crystal & system & theory & remark & result \\
\hline
a-In–Ga–Zn–O with cation ratio In:Ga:Zn = 3:1:2 & Zn atom (bonded to 5 O at 2.00 to 2.26 Å), defect-free quenched configuration #5 & LAK on r2SCAN geometries & such values missed their lab check; a learned potential made the glass & ⁶⁷Zn NMR quadrupolar coupling parameter C_Q -8.4 MHz \\
gaseous GeFI3⁺ & doublet, cation of: fluorotriiodogermane & ωB97X-D3(BJ) & - & zero-point energy EZP 0.130 eV; harmonic frequency of the softest vibrational mode 57 cm-1; ω_max (harmonic) 768 cm-1 \\